Relaxed structures from a DFT study of these cases:
- the reaction Hf(C2H5)3* + F* + C2H6(g) → Hf(C2H5)4* + HF(g) at a top Hf atom (originally bonded to 6 F) on amorphous HfF4
- the reaction Hf(C2H5)4* → Hf vacancy + Hf(C2H5)4(g) at a top Hf atom (originally bonded to 6 F) on amorphous HfF4
- the reaction Hf* + 4 F* → Hf vacancy + HfF4(g) at a top Hf atom (originally bonded to 6 F) on amorphous HfF4
- the reaction Hf* + 4 F* + 4 C2H6(g) → Hf vacancy + Hf(C2H5)4(g) + 4 HF(g) at a top Hf atom (originally bonded to 6 F) on amorphous HfF4
- the reaction Hf(C2H5)3* + F* + Zn(C2H5)2(g) → Hf(C2H5)4* + ZnF(C2H5)(g) at a top Hf atom (originally bonded to 6 F) on amorphous HfF4
- the reaction Hf* + 4 F* + 4 Zn(C2H5)2(g) → Hf vacancy + Hf(C2H5)4(g) + 4 ZnF(C2H5)(g) at a top Hf atom (originally bonded to 6 F) on amorphous HfF4
- a top Hf atom (originally bonded to 6 F) carrying 3 C2H5 (the surface has 3 F fewer) on amorphous HfF4
- a top Hf atom (originally bonded to 6 F) carrying 4 C2H5 (the surface has 4 F fewer) on amorphous HfF4

They can include metastable forms and reference structures, such as a clean host or a free molecule. Learned potentials proposed many of the starting structures, and made any amorphous part.

A slab (C8F80H20Hf21), relaxed in r2SCAN+rVV10 with the first 41 atoms held:
129
Lattice="11.8 0 0 0 11.8 0 0 0 30" pbc="T T F"
F 5.717 9.584 6
F 1.492 7.548 6.907
F 9.397 2.659 7.144
F 1.214 11.111 7.293
F 5.964 4.958 7.647
F 2.848 3.16 7.697
F 9.274 11.02 7.718
F 5.382 11.571 7.737
F 3.58 6.214 7.822
F 3.494 8.928 7.803
Hf 5.394 9.531 7.841
F 5.854 7.575 8.051
F 11.416 1.073 8.326
F 5.754 2.096 8.572
F 0.294 3.442 8.555
F 7.288 9.639 8.612
F 8.407 6.707 8.658
Hf 2.073 7.484 8.687
Hf 10.201 2.698 8.822
F 10.072 4.825 8.817
F 11.653 7.276 8.796
F 3.118 0.094 8.944
F 1.584 5.478 9.087
Hf 5.205 5.897 9.073
Hf 1.021 11.507 9.11
F 1.482 9.423 9.271
Hf 2.189 3.504 9.42
Hf 8.826 10.73 9.517
Hf 5.036 0.693 9.615
F 9.318 0.978 9.594
F 9.474 8.8 9.646
Hf 9.971 6.732 9.745
F 4.931 10.3 9.732
F 11.016 10.793 9.744
F 8.427 3.249 9.844
F 3.878 7.447 9.807
F 1.375 1.622 9.867
F 7.02 11.754 9.894
F 3.743 4.77 10.005
F 3.712 2.307 10.123
F 6.196 4.356 10.172
F 6.207 6.865 10.553
F 10.897 2.754 10.868
F 11.076 5.317 10.908
F 1.535 7.291 10.858
F 1.689 11.166 11.114
F 6.062 1.958 11.161
F 8.614 6.473 11.193
F 1.318 3.897 11.327
F 10.913 7.669 11.413
F 7.49 8.951 11.41
F 4.109 0.231 11.461
Hf 7.359 3.447 11.579
F 9.054 11.118 11.581
F 8.491 1.75 12.039
F 11.325 0.467 12.135
F 9.248 4.18 12.285
Hf 11.36 3.97 12.425
Hf 7.081 7.351 12.429
F 6.889 5.184 12.466
F 2.238 9.131 12.482
Hf 0.736 7.717 12.655
F 4.586 10.056 12.828
Hf 2.845 11.103 12.781
F 11.408 9.388 12.937
F 2.297 1.302 13.045
F 5.13 6.949 12.969
Hf 9.709 0.505 13.152
F 11.68 5.86 13.24
F 3.95 4.346 13.276
F 2.35 6.613 13.336
F 10.548 2.482 13.523
F 6.737 2.92 13.497
F 8.548 7.087 13.597
F 1.101 3.491 13.714
F 4.576 1.42 13.773
F 6.664 8.826 13.886
F 9.438 10.485 13.985
F 1.224 10.902 13.978
F 6.525 11.499 13.953
Hf 3.058 2.793 14.348
F 8.365 1.233 14.59
F 0.835 8.281 14.625
Hf 3.961 6.209 14.665
F 10.976 0.262 14.784
F 4.171 8.374 14.752
F 3.544 10.987 14.759
Hf 5.375 10.022 14.888
Hf 6.35 1.588 15.038
Hf 11.345 9.997 15.018
F 5.676 5.564 15.118
F 2.786 4.577 15.333
F 4.805 2.91 15.522
H 8.393 4.862 15.564
H 9.839 5.873 15.638
F 10.263 8.489 15.568
F 2.296 1.85 15.78
H 7.672 7.236 15.823
F 5.511 0.045 16.065
C 8.966 5.542 16.21
H 8.37 10.563 16.182
F 3.42 6.721 16.394
F 6.029 9.311 16.503
F 7.086 2.29 16.605
F 0.552 10.263 16.578
C 8.128 6.732 16.686
H 10.005 10.889 16.755
H 9.332 4.947 17.051
C 9.012 10.485 17.071
H 7.287 6.383 17.301
H 0.096 7.675 17.692
Hf 9.152 8.334 17.789
H 8.523 0.69 17.876
C 8.522 11.437 18.172
C 11.152 7.764 18.494
H 7.501 11.179 18.465
H 11.072 6.762 18.942
H 11.708 9.786 19.124
H 9.139 11.354 19.07
H 6.959 8.447 19.398
C 11.623 8.78 19.546
C 8.02 8.335 19.674
H 8.035 6.147 19.839
H 0.806 8.533 19.958
H 8.25 9.199 20.311
H 10.93 8.838 20.39
C 8.216 7.03 20.461
H 9.236 6.945 20.845
H 7.543 6.949 21.32

A slab (C8F80H20Hf21), relaxed in r2SCAN+rVV10 with the first 41 atoms held:
129
Lattice="11.8 0 0 0 11.8 0 0 0 30" pbc="T T F"
F 5.717 9.584 6
F 1.492 7.548 6.907
F 9.397 2.659 7.144
F 1.214 11.111 7.293
F 5.964 4.958 7.647
F 2.848 3.16 7.697
F 9.274 11.02 7.718
F 5.382 11.571 7.737
F 3.58 6.214 7.822
F 3.494 8.928 7.803
Hf 5.394 9.531 7.841
F 5.854 7.575 8.051
F 11.416 1.073 8.326
F 5.754 2.096 8.572
F 0.294 3.442 8.555
F 7.288 9.639 8.612
F 8.407 6.707 8.658
Hf 2.073 7.484 8.687
Hf 10.201 2.698 8.822
F 10.072 4.825 8.817
F 11.653 7.276 8.796
F 3.118 0.094 8.944
F 1.584 5.478 9.087
Hf 5.205 5.897 9.073
Hf 1.021 11.507 9.11
F 1.482 9.423 9.271
Hf 2.189 3.504 9.42
Hf 8.826 10.73 9.517
Hf 5.036 0.693 9.615
F 9.318 0.978 9.594
F 9.474 8.8 9.646
Hf 9.971 6.732 9.745
F 4.931 10.3 9.732
F 11.016 10.793 9.744
F 8.427 3.249 9.844
F 3.878 7.447 9.807
F 1.375 1.622 9.867
F 7.02 11.754 9.894
F 3.743 4.77 10.005
F 3.712 2.307 10.123
F 6.196 4.356 10.172
F 6.225 6.859 10.55
F 10.901 2.759 10.864
F 11.079 5.324 10.904
F 1.546 7.3 10.875
F 1.705 11.147 11.108
F 6.058 1.948 11.15
F 8.632 6.502 11.22
F 1.321 3.902 11.325
F 4.117 0.238 11.449
F 10.926 7.683 11.406
F 7.481 8.944 11.474
Hf 7.351 3.434 11.581
F 9.053 11.112 11.578
F 8.495 1.746 12.015
F 11.323 0.478 12.115
F 9.245 4.177 12.28
Hf 11.363 3.974 12.419
F 6.884 5.168 12.468
Hf 7.062 7.331 12.462
F 2.227 9.14 12.553
Hf 0.729 7.727 12.662
F 4.594 10.084 12.839
Hf 2.855 11.135 12.78
F 5.085 6.948 12.904
F 11.405 9.403 12.944
F 2.296 1.347 12.982
Hf 9.71 0.513 13.136
F 11.66 5.866 13.234
F 3.956 4.347 13.256
F 2.316 6.624 13.387
F 10.553 2.487 13.516
F 6.696 2.866 13.481
F 1.101 3.509 13.712
F 8.502 7.046 13.668
F 4.536 1.329 13.792
F 1.194 10.99 13.904
F 6.612 8.77 13.953
F 9.447 10.504 13.985
F 6.534 11.443 14.01
Hf 3.066 2.786 14.326
F 8.361 1.262 14.547
Hf 3.986 6.194 14.646
F 0.665 8.234 14.676
F 4.111 8.342 14.711
F 10.96 0.289 14.794
F 3.456 10.892 14.77
Hf 5.314 9.995 14.919
F 5.759 5.645 15.017
Hf 11.377 10.052 15.02
Hf 6.351 1.527 15.054
F 2.81 4.565 15.323
F 4.827 2.908 15.466
F 2.29 1.84 15.746
F 5.351 0.049 16.038
F 10.13 8.975 15.997
H 8.105 10.856 16.015
H 7.745 7.22 16.069
F 3.533 6.667 16.411
F 0.682 10.396 16.493
F 7.065 2.247 16.621
F 5.825 9.265 16.576
H 9.388 1.055 16.954
H 9.003 6.528 17.066
C 8.037 7.063 17.115
C 8.227 10.962 17.106
H 10.377 11.438 17.289
H 6.878 5.213 17.406
C 9.39 0.088 17.469
H 7.292 11.355 17.519
C 6.996 6.208 17.848
H 6.012 6.684 17.835
Hf 8.573 8.96 18.086
H 11.318 8.365 18.378
H 9.377 0.306 18.54
H 7.261 6.057 18.898
C 10.529 8.699 19.065
H 11.416 10.672 19.331
H 6.279 8.91 19.528
H 10.311 7.823 19.701
C 7.303 9.132 19.867
C 11.041 9.847 19.94
H 7.291 10.205 20.121
H 0.059 9.543 20.6
H 10.253 10.254 20.583
H 7.642 7.236 20.901
C 7.632 8.308 21.116
H 8.618 8.561 21.514
H 6.91 8.461 21.925

A slab (C8F80H20Hf21), relaxed in r2SCAN+rVV10 with the first 41 atoms held:
129
Lattice="11.8 0 0 0 11.8 0 0 0 30" pbc="T T F"
F 5.717 9.584 6
F 1.492 7.548 6.907
F 9.397 2.659 7.144
F 1.214 11.111 7.293
F 5.964 4.958 7.647
F 2.848 3.16 7.697
F 9.274 11.02 7.718
F 5.382 11.571 7.737
F 3.58 6.214 7.822
F 3.494 8.928 7.803
Hf 5.394 9.531 7.841
F 5.854 7.575 8.051
F 11.416 1.073 8.326
F 5.754 2.096 8.572
F 0.294 3.442 8.555
F 7.288 9.639 8.612
F 8.407 6.707 8.658
Hf 2.073 7.484 8.687
Hf 10.201 2.698 8.822
F 10.072 4.825 8.817
F 11.653 7.276 8.796
F 3.118 0.094 8.944
F 1.584 5.478 9.087
Hf 5.205 5.897 9.073
Hf 1.021 11.507 9.11
F 1.482 9.423 9.271
Hf 2.189 3.504 9.42
Hf 8.826 10.73 9.517
Hf 5.036 0.693 9.615
F 9.318 0.978 9.594
F 9.474 8.8 9.646
Hf 9.971 6.732 9.745
F 4.931 10.3 9.732
F 11.016 10.793 9.744
F 8.427 3.249 9.844
F 3.878 7.447 9.807
F 1.375 1.622 9.867
F 7.02 11.754 9.894
F 3.743 4.77 10.005
F 3.712 2.307 10.123
F 6.196 4.356 10.172
F 6.209 6.865 10.551
F 10.896 2.752 10.869
F 11.075 5.316 10.908
F 1.538 7.29 10.86
F 1.687 11.167 11.113
F 6.062 1.958 11.162
F 8.618 6.475 11.196
F 1.317 3.895 11.327
F 10.917 7.67 11.411
F 7.494 8.952 11.403
F 4.107 0.233 11.461
Hf 7.359 3.447 11.579
F 9.053 11.121 11.58
F 8.49 1.751 12.043
F 11.324 0.463 12.143
F 9.249 4.181 12.287
Hf 11.358 3.969 12.425
Hf 7.08 7.354 12.425
F 6.89 5.186 12.462
F 2.234 9.135 12.484
Hf 0.738 7.717 12.657
F 4.581 10.058 12.826
Hf 2.84 11.108 12.781
F 11.402 9.382 12.947
F 2.294 1.307 13.044
F 5.129 6.955 12.966
Hf 9.706 0.504 13.157
F 11.683 5.859 13.239
F 3.953 4.347 13.277
F 2.355 6.617 13.344
F 10.549 2.481 13.525
F 6.736 2.923 13.497
F 8.54 7.091 13.603
F 1.1 3.495 13.716
F 4.571 1.426 13.775
F 6.663 8.836 13.871
F 6.522 11.508 13.947
F 9.433 10.483 13.984
F 1.218 10.908 13.972
Hf 3.054 2.8 14.348
F 8.361 1.235 14.595
F 0.833 8.275 14.628
Hf 3.971 6.212 14.669
F 10.966 0.258 14.795
F 4.174 8.376 14.759
F 3.54 10.989 14.758
Hf 5.376 10.029 14.879
Hf 6.347 1.596 15.039
Hf 11.345 9.996 15.026
F 5.692 5.562 15.098
F 2.785 4.588 15.331
F 4.802 2.917 15.523
H 8.405 4.888 15.513
H 9.853 5.891 15.624
F 10.26 8.497 15.587
F 2.293 1.859 15.781
H 7.668 7.237 15.86
F 5.508 0.049 16.062
C 8.979 5.542 16.185
H 8.451 10.555 16.18
F 3.474 6.711 16.415
F 6.069 9.323 16.48
F 7.081 2.294 16.608
F 0.586 10.253 16.565
C 8.144 6.715 16.703
H 10.083 10.791 16.831
H 9.344 4.917 17.004
C 9.045 10.471 17.1
H 7.313 6.344 17.321
H 0.061 7.666 17.706
H 8.642 0.729 17.811
Hf 9.139 8.321 17.827
C 8.568 11.49 18.143
H 7.521 11.304 18.397
C 11.146 7.769 18.532
H 11.084 6.775 18.998
H 6.013 7.764 18.987
H 11.705 9.805 19.124
H 9.139 11.405 19.07
H 6.193 9.489 19.232
C 6.473 8.514 19.637
C 11.657 8.799 19.552
C 7.997 8.352 19.704
H 0.865 8.568 19.911
H 8.247 7.387 20.18
H 11.01 8.849 20.432
H 8.428 9.112 20.373
H 5.995 8.426 20.618

A slab (C8F80H20Hf21), relaxed in r2SCAN+rVV10 with the first 41 atoms held:
129
Lattice="11.8 0 0 0 11.8 0 0 0 30" pbc="T T F"
F 5.717 9.584 6
F 1.492 7.548 6.907
F 9.397 2.659 7.144
F 1.214 11.111 7.293
F 5.964 4.958 7.647
F 2.848 3.16 7.697
F 9.274 11.02 7.718
F 5.382 11.571 7.737
F 3.58 6.214 7.822
F 3.494 8.928 7.803
Hf 5.394 9.531 7.841
F 5.854 7.575 8.051
F 11.416 1.073 8.326
F 5.754 2.096 8.572
F 0.294 3.442 8.555
F 7.288 9.639 8.612
F 8.407 6.707 8.658
Hf 2.073 7.484 8.687
Hf 10.201 2.698 8.822
F 10.072 4.825 8.817
F 11.653 7.276 8.796
F 3.118 0.094 8.944
F 1.584 5.478 9.087
Hf 5.205 5.897 9.073
Hf 1.021 11.507 9.11
F 1.482 9.423 9.271
Hf 2.189 3.504 9.42
Hf 8.826 10.73 9.517
Hf 5.036 0.693 9.615
F 9.318 0.978 9.594
F 9.474 8.8 9.646
Hf 9.971 6.732 9.745
F 4.931 10.3 9.732
F 11.016 10.793 9.744
F 8.427 3.249 9.844
F 3.878 7.447 9.807
F 1.375 1.622 9.867
F 7.02 11.754 9.894
F 3.743 4.77 10.005
F 3.712 2.307 10.123
F 6.196 4.356 10.172
F 6.196 6.864 10.568
F 1.537 7.307 10.823
F 10.888 2.773 10.878
F 11.019 5.315 10.936
F 1.723 11.194 11.101
F 6.064 1.966 11.177
F 8.635 6.512 11.246
F 1.298 3.913 11.319
F 10.92 7.701 11.396
F 7.503 8.933 11.431
F 4.154 0.237 11.475
Hf 7.372 3.435 11.573
F 9.028 11.091 11.563
F 11.326 0.364 12.094
F 8.486 1.72 12.052
F 9.241 4.154 12.334
F 6.857 5.172 12.439
Hf 7.055 7.338 12.442
F 2.272 9.161 12.431
Hf 11.361 3.979 12.464
Hf 0.756 7.768 12.621
F 4.6 10.042 12.84
Hf 2.859 11.116 12.778
F 2.365 1.333 13.047
F 5.13 6.955 13.026
F 11.439 9.421 12.954
Hf 9.726 0.441 13.128
F 11.788 5.901 13.171
F 2.414 6.65 13.239
F 10.625 2.368 13.448
F 3.998 4.418 13.354
F 6.811 2.962 13.527
F 1.176 3.503 13.705
F 4.652 1.505 13.76
F 8.358 6.92 13.765
F 6.697 8.863 13.866
F 6.549 11.552 13.923
F 9.402 10.451 13.952
F 1.271 10.958 13.973
Hf 3.111 2.815 14.363
F 8.418 1.216 14.608
F 0.957 8.27 14.576
H 9.79 5.385 14.651
Hf 3.873 6.267 14.691
F 3.608 11.06 14.746
F 10.989 0.191 14.791
H 11.019 4.084 14.873
F 4.256 8.407 14.852
Hf 5.425 10.073 14.865
Hf 6.41 1.627 15.037
F 10.367 8.162 15.068
Hf 11.394 9.965 15.1
F 2.824 4.564 15.404
C 10.358 4.809 15.387
F 5.56 5.765 15.392
F 4.869 2.937 15.556
F 2.358 1.862 15.796
H 0.238 6.117 15.798
H 9.639 4.177 15.915
F 5.563 0.099 16.063
F 2.954 6.863 16.233
H 9.173 10.766 16.212
C 11.179 5.687 16.332
H 7.531 7.412 16.297
F 6.207 9.44 16.463
F 0.891 10.015 16.47
F 7.183 2.321 16.603
H 7.949 5.828 16.887
C 9.878 10.215 16.853
Hf 10.044 7.475 17.011
H 11.608 5.079 17.133
C 7.97 6.895 17.166
H 10.992 0.197 17.43
H 9.156 9.551 17.367
C 10.452 11.172 17.902
H 6.071 6.878 18.239
C 7.119 7.145 18.409
H 9.67 11.618 18.523
H 11.165 10.666 18.552
H 7.132 8.196 18.704
H 9.83 5.943 18.755
C 10.864 7.907 18.972
H 0.127 8.128 19.06
H 7.47 6.556 19.26
C 10.495 6.501 19.461
H 10.306 8.679 19.508
H 11.366 5.857 19.576
H 9.925 6.505 20.391

A slab (C8F80H20Hf21), relaxed in r2SCAN+rVV10 with the first 41 atoms held:
129
Lattice="11.8 0 0 0 11.8 0 0 0 30" pbc="T T F"
F 5.717 9.584 6
F 1.492 7.548 6.907
F 9.397 2.659 7.144
F 1.214 11.111 7.293
F 5.964 4.958 7.647
F 2.848 3.16 7.697
F 9.274 11.02 7.718
F 5.382 11.571 7.737
F 3.58 6.214 7.822
F 3.494 8.928 7.803
Hf 5.394 9.531 7.841
F 5.854 7.575 8.051
F 11.416 1.073 8.326
F 5.754 2.096 8.572
F 0.294 3.442 8.555
F 7.288 9.639 8.612
F 8.407 6.707 8.658
Hf 2.073 7.484 8.687
Hf 10.201 2.698 8.822
F 10.072 4.825 8.817
F 11.653 7.276 8.796
F 3.118 0.094 8.944
F 1.584 5.478 9.087
Hf 5.205 5.897 9.073
Hf 1.021 11.507 9.11
F 1.482 9.423 9.271
Hf 2.189 3.504 9.42
Hf 8.826 10.73 9.517
Hf 5.036 0.693 9.615
F 9.318 0.978 9.594
F 9.474 8.8 9.646
Hf 9.971 6.732 9.745
F 4.931 10.3 9.732
F 11.016 10.793 9.744
F 8.427 3.249 9.844
F 3.878 7.447 9.807
F 1.375 1.622 9.867
F 7.02 11.754 9.894
F 3.743 4.77 10.005
F 3.712 2.307 10.123
F 6.196 4.356 10.172
F 6.224 6.866 10.559
F 1.485 7.423 10.725
F 10.882 2.766 10.782
F 10.957 5.336 11.017
F 6.012 1.913 11.164
F 1.593 11.206 11.188
F 1.308 3.879 11.309
F 8.664 6.539 11.257
F 7.533 8.948 11.442
F 4.084 0.203 11.474
F 11.007 7.754 11.504
Hf 7.33 3.396 11.562
F 9.019 11.099 11.585
F 8.379 1.644 12.102
F 9.163 4.01 12.199
F 6.897 5.169 12.44
Hf 7.123 7.329 12.43
Hf 11.283 3.857 12.52
F 2.682 6.383 12.5
Hf 0.907 7.496 12.63
F 2.106 9.173 12.639
Hf 2.799 11.141 12.822
F 10.932 1.784 12.928
F 4.508 10.004 12.854
F 2.358 1.364 13.038
F 5.162 6.909 12.967
F 11.04 10.889 12.979
F 0.17 5.738 13.195
Hf 9.52 0.362 13.272
F 4.056 4.394 13.343
F 6.671 2.938 13.504
F 1.196 3.42 13.71
F 8.44 6.991 13.748
F 6.64 8.82 13.85
F 4.546 1.459 13.862
F 11.558 8.594 13.861
F 6.484 11.548 13.911
F 1.297 11.138 14.123
F 10.516 3.951 14.254
Hf 3.726 6.304 14.334
F 9.076 10.513 14.345
Hf 3.039 2.852 14.384
F 1.866 7.192 14.544
F 8.295 1.306 14.646
F 4.14 8.339 14.811
F 3.594 11 14.801
Hf 5.398 10.033 14.86
F 10.646 0.414 15.04
Hf 6.303 1.654 15.083
Hf 11.235 10.225 15.155
F 2.723 4.754 15.292
F 5.151 5.949 15.522
H 9.307 8.355 15.547
F 4.798 3.021 15.561
F 2.35 1.92 15.86
F 1.13 9.31 15.895
F 5.583 0.038 16.075
C 10.001 8.799 16.27
H 11.315 7.064 16.37
F 5.994 9.312 16.488
F 7.02 2.309 16.682
C 10.703 7.679 17.035
H 9.372 9.396 16.95
F 11.719 11.009 16.995
H 3.474 8.232 17.219
H 3.312 11.764 17.209
H 2.066 7.197 17.402
H 9.998 7.012 17.538
H 11.367 8.054 17.823
C 2.642 7.987 17.904
Hf 1.511 9.883 17.923
C 3.062 11.384 18.209
H 3.984 10.931 18.598
H 1.69 1.214 18.714
C 2.61 0.76 19.09
H 3.361 1.554 19.126
H 3.888 6.636 19.111
C 3.215 7.49 19.235
H 3.788 8.269 19.745
H 2.419 7.181 19.916
H 10.414 8.801 19.884
C 0.558 9.763 19.872
H 0.173 10.784 20.028
H 2.423 0.445 20.119
H 11.739 7.714 20.265
C 11.37 8.732 20.406
H 1.499 9.728 20.458
H 11.167 8.859 21.473
